## Cl on O's site in amorphous In-Zn oxide (In:Zn = 2:1), at an O site originally bonded to Zn at 1.87 Å, In at 2.04 Å, Zn at 2.05 Å, Fermi level at the conduction band minimum, against ½Cl2 and ½O2
DFT-HSE06 results
remark: a learned potential made the glass; not checked against measurements; one site in one model; includes a lasting rearrangement of the glass
ΔEf (charge +1): 0.11 eV

## an N vacancy near the interface of pseudomorphic Al0.5Ga0.5N on GaN(0001), 6.0 Å into the Al0.5Ga0.5N from interface 1, the Ga face, (0001), of GaN against Al0.5Ga0.5N, at a site bonded to 2 Al + 2 Ga, Fermi level at the VBM of GaN, against N2 molecules
DFT-r2SCAN results
remark: one site in one model; not checked against measurements
ΔEf, charge state +3: 2.23 eV
ΔEf, charge state +2: 2.43 eV
ΔEf, charge state +1: 2.50 eV
ΔEf, charge state 0: 5.21 eV
ΔEf, charge state -1: 8.32 eV

## interstitial O near the interface of amorphous HfO2 on amorphous InGa3Zn2O8, 0.2 Å into the amorphous InGa3Zn2O8 from interface 1, bonded to 1 Hf + 1 O + 1 Zn at charge 0, bonded to 1 Hf + 1 In + 1 Zn at charge -2, Fermi level at the VBM of amorphous InGa3Zn2O8, against O2 molecules
DFT-r2SCAN results
remark: one site in one model; not converged with the cell's size; not checked against measurements
ΔEf, charge state 0: 0.85 eV

## RuH(PF3)(ads) on RuAl(110) with Al/Ru termination
rev-vdW-DF2 results
remark: this method missed its lab check; a ligand is bound by another atom than usual
formation energy taking Ru(s), HF(g), PH3(g) and H2(g) as the reference states: -2.28 eV

## Al(CH3CH(CH2)CH3)(CH3) adsorbed on the Al-terminated (110) surface of D0₂₃ ZrAl3
RPBE//rev-vdW-DF2 results
remark: the same calculation in rev-vdW-DF2 missed its lab check; some starts fell apart, so it may be short-lived
formation energy w.r.t. Al(s) + CH4(g) + H2(g): 3.73 eV

## interstitial H at the interface between SiO2 and Si0.5Ge0.5(001) strained to the Si lattice, 4.0 Å into the Si0.5Ge0.5 from interface 2, bonded to 2 Si at charge +1, bonded to 1 Si at charge -1, Fermi level at the VBM of Si0.5Ge0.5, against H2 molecules
HISS results
remark: one site in one model; its depth differs with its charge; not checked against measurements
ΔEf, charge state +1: 0.92 eV

## O on As's site near the interface of Al2O3 on As-terminated In0.5Ga0.5As(001), 4.4 Å into the In0.5Ga0.5As from interface 1, the upper As-terminated (001) face of In0.5Ga0.5As against Al2O3, at a site bonded to 2 Ga + 2 In, Fermi level at the VBM of In0.5Ga0.5As, against O2 molecules and grey As
DFT-HSE06 results
remark: one site in one model; includes a wider rearrangement of the stack; not checked against measurements
ΔEf, charge state -1: 0.22 eV

## CH2 on CO-precovered Rh(111) (9.9 CO/nm²), in-plane cell area 1.01 nm²
optB88-vdW//rev-vdW-DF2 results
remark: the same calculation in rev-vdW-DF2 missed its lab check on clean surfaces
ΔEf [CH4(g)/H2(g) reference]: 1.10 eV
E_ads − E_ads(clean surface), positive if weaker: 0.35 eV

## interstitial O atom in the vicinity of the a-ZrO2/a-Al2O3 interface, 5.3 Å into the amorphous ZrO2 from interface 1, bonded to 1 O + 2 Zr at charge +2, bonded to 3 Zr at charge -2, Fermi level at the VBM of amorphous ZrO2, against O2 molecules
DFT-r2SCAN results
remark: one site in one model; the defect moves or rebonds away from this site; not checked against measurements
ΔEf, charge state +2: -0.15 eV

## CH3O adsorbed on Ru(0001) precovered with 1.9 chd per nm², 1.59 nm² cell, chd: 1,3-cyclohexadiene
optB88-vdW//rev-vdW-DF2 results
remark: the same calculation in rev-vdW-DF2 missed its lab check on clean surfaces
formation energy taking CH4(g), H2O(g) and H2(g) as reference states: 0.41 eV

## F_O in a-InGaZnO4, O site, original bond lengths 1.96 Å (Zn), 2.03 Å (In), 2.08 Å (In), Fermi energy at the CBM, relative to ½F2 and ½O2
HISS results
remark: a learned potential made the glass; not checked against measurements; one site in one model
ΔEf (charge +1): -0.51 eV

## CH3CH2CH2C adsorbed on the Al/Cu-terminated (101) surface of θ-CuAl2
r²SCAN+rVV10//rev-vdW-DF2 results
remark: the same calculation in rev-vdW-DF2 missed its lab check
ΔEf [CH4(g)/H2(g) reference]: 3.85 eV

## interstitial oxygen close to the interface of m-ZrO2(001) with amorphous SiO2, 3.6 Å into the monoclinic ZrO2 from interface 1, bonded to 1 O + 3 Zr at charge +2, bonded to 3 Zr at charge -2, Fermi level at the VBM of monoclinic ZrO2, against O2 molecules
DFT-HSE06 results
remark: one site in one model; its depth differs with its charge; not checked against measurements
ΔEf, charge state +2: -1.42 eV
ΔEf, charge state +1: 0.49 eV
ΔEf, charge state -1: 4.27 eV

## single N atom bound to the Al/Co-terminated CoAl(110) slab already bearing 3.3 I adatoms per nm², in-plane cell area 0.91 nm²
rev-vdW-DF2 results
remark: this method missed its lab check on clean surfaces
ΔEf [NH3(g)/H2(g) reference]: 0.19 eV
E_ads − E_ads(clean surface), positive if weaker: 0.14 eV

## SiH2I adsorbed on Si-terminated C54-TiSi2(111) precovered with 3.7 N(CH3)2 per nm², 1.36 nm² cell
RPBE//rev-vdW-DF2 results
remark: the same calculation in rev-vdW-DF2 missed its lab check on clean surfaces
formation energy taking SiH4(g), HI(g) and H2(g) as reference states: 0.07 eV
E_ads − E_ads(clean surface), positive if weaker: 0.86 eV

## TiCp adsorbed on Si/Ti-terminated Ti5Si3(0001)
RPBE//rev-vdW-DF2 results
remark: the same calculation in rev-vdW-DF2 missed its lab check
formation energy w.r.t. Ti(s) + CH4(g) + H2(g): 4.41 eV

## interstitial O near the interface of SiO2 on the polar faces of 4H-SiC, 0.6 Å into the amorphous SiO2 from interface 2, the C face, (000-1), of 4H-SiC against SiO2, bonded to 2 Si at charge 0, bonded to 2 Si at charge -2, Fermi level at the VBM of 4H-SiC, against O2 molecules
DFT-HSE06 results
remark: one site in one model; includes a wider rearrangement of the stack; its rebonding leaves an atom further out short of a bond; the defect moves or rebonds away from this site; not checked against measurements
ΔEf, charge state -1: 0.87 eV

## adsorbed Ir(CH2CCH2) on Ir(111) with preadsorbed N at 5.8 atoms/nm², in-plane cell area 1.03 nm²
rev-vdW-DF2 results
remark: this method missed its lab check on clean surfaces
formation energy w.r.t. Ir(s) + CH4(g) + H2(g): 4.80 eV
E_ads − E_ads(clean surface), positive if weaker: 1.06 eV

## CH2CHCH_ad on the IrAl(110) facet terminated by both Al and Ir and already bearing Al(CH3) at a surface density of 5.9 nm⁻², in-plane cell area 1.02 nm²
RPBE//rev-vdW-DF2 results
remark: the same calculation in rev-vdW-DF2 missed its lab check on clean surfaces
ΔEf [CH4(g)/H2(g) reference]: 5.40 eV
E_ads − E_ads(clean surface), positive if weaker: 1.59 eV

## O at an interstitial site near the interface between (001)-oriented bixbyite In2O3 and an amorphous Al2O3 overlayer, 2.7 Å into the amorphous Al2O3 from interface 2, bonded to 1 Al + 1 In + 1 O at charge +2, bonded to 2 Al + 2 In at charge -2, Fermi level at the VBM of bixbyite In2O3, against O2 molecules
DFT-HSE06 results
remark: one site in one model; includes a wider rearrangement of the stack; the defect moves or rebonds away from this site; not converged with the cell's size; its depth differs with its charge; not checked against measurements
ΔEf, charge state -2: 6.08 eV

## AlH(CH3) adsorbed on the Al-terminated NiAl(100) surface
optB88-vdW//rev-vdW-DF2 results
remark: the same calculation in rev-vdW-DF2 missed its lab check
E_form (ref. Al(s), CH4(g)): -0.94 eV

## Ga_Al near the a-Al2O3/a-InGaZn4O7 interface, 1.8 Å into the amorphous Al2O3 from interface 2, at a site bonded to 5 O, Fermi level at the VBM of amorphous InGaZn4O7, against α-Ga and fcc Al
DFT-r2SCAN results
remark: one site in one model; not checked against measurements
ΔEf, charge state 0: 2.96 eV

## interstitial O near the interfaces of HfO2 on an interfacial SiO2 layer on Si(001), 0.6 Å into the Si from interface 1, the upper (001) face of Si against SiO2, bonded to 2 Si at charge 0, bonded to 2 Si at charge -2, Fermi level at the VBM of Si, against O2 molecules
DFT-r2SCAN results
remark: one site in one model; its rebonding leaves an atom further out short of a bond; its depth differs with its charge; not checked against measurements
ΔEf, charge state -2: -0.35 eV

## vacant oxygen site near the boundary between amorphous SiO2 and the (010) face of β-phase Ga2O3, 0.9 Å into the β-Ga2O3 from interface 1, at a site bonded to 3 Ga, Fermi level at the VBM of β-Ga2O3, against O2 molecules
HISS results
remark: one site in one model; not checked against measurements
ΔEf, charge state +2: -2.42 eV
ΔEf, charge state +1: 1.39 eV
ΔEf, charge state 0: 4.73 eV

## SiBr2Cl bound to the Si-terminated (210) face of HfSi (unit cell with b < c < a)
r²SCAN+rVV10//rev-vdW-DF2 results
remark: the same calculation in rev-vdW-DF2 missed its lab check; some starts fell apart, so it may be short-lived
ΔE_form (ref. HCl(g), SiH4(g), HBr(g), H2(g)): -4.51 eV

## fluorine interstitial defect in a-In-Ga-O, In/Ga = 3/1, site where it relaxes to a fluoride ion in charge state -1, F coordinated to two In atoms at 2.06 and 2.17 Å, EF at the CBM, relative to ½F2
DFT-r2SCAN results
remark: a learned potential made the glass; not checked against measurements; one site in one model; includes a lasting rearrangement of the glass
ΔEf (charge -1): -2.88 eV

## Co(CH3CH(CH3)NC(CH2)NCH(CH3)CH3)(iPr-amd) adsorbed on Co/Si-terminated CoSi2(110), iPr-amd: N,N'-diisopropylacetamidinate
optB88-vdW//rev-vdW-DF2 results
remark: the same calculation in rev-vdW-DF2 missed its lab check
formation energy taking Co(s), CH4(g), NH3(g) and H2(g) as the reference states: 12.09 eV

## interstitial Zn near the a-SiO2/a-InGaZnO4 interface (model 2), 0.7 Å into the amorphous SiO2 from interface 1, bonded to 4 O at charge +2, bonded to 4 O at charge 0, Fermi level at the VBM of amorphous InGaZnO4, against hcp Zn
DFT-HSE06 results
remark: one site in one model; includes a wider rearrangement of the stack; a hybrid's energy for a metal is a doubtful reference; not checked against measurements
ΔEf, charge state +2: -5.44 eV
ΔEf, charge state 0: -0.14 eV

## Al(CH3)2ClI adsorbed on Al/Cu-terminated η2-CuAl (001) (b < c < a axis convention)
r²SCAN+rVV10//rev-vdW-DF2 results
remark: the same calculation in rev-vdW-DF2 missed its lab check
E_form (ref. Al(s), CH4(g), HCl(g), HI(g), H2(g)): -3.12 eV

## F on O's site in amorphous Ga-Zn oxide (Ga:Zn = 2:1), at an O site originally bonded to Ga at 1.83 Å, Ga at 1.84 Å, Zn at 2.02 Å, Fermi level at the conduction band minimum, against ½F2 and ½O2
DFT-r2SCAN results
remark: a learned potential made the glass; not checked against measurements; one site in one model
ΔEf (charge +1): -0.43 eV
ΔEf (charge -1): 1.05 eV

## interstitial O atom in the vicinity of the a-Al2O3/a-InGa3Zn2O8 interface, 0.8 Å into the amorphous InGa3Zn2O8 from interface 1, bonded to 1 O + 1 Zn at charge +1, bonded to 1 Al + 1 Ga + 1 Zn at charge -2, Fermi level at the VBM of amorphous InGa3Zn2O8, against O2 molecules
DFT-HSE06 results
remark: one site in one model; includes a wider rearrangement of the stack; the defect moves or rebonds away from this site; not converged with the cell's size; its depth differs with its charge; not checked against measurements
ΔEf, charge state -2: 5.15 eV

## N on O's site in amorphous Ga-Zn oxide (Ga:Zn = 1:2), mean over 3 sites with 4 Zn around the defect's anion, Fermi level at the conduction band minimum, against ½N2 and ½O2
DFT-HSE06 results
remark: a learned potential made the glass; not checked against measurements, and a related check on crystals missed; a single hole may be bound too weakly
ΔEf (charge 0): 4.67 eV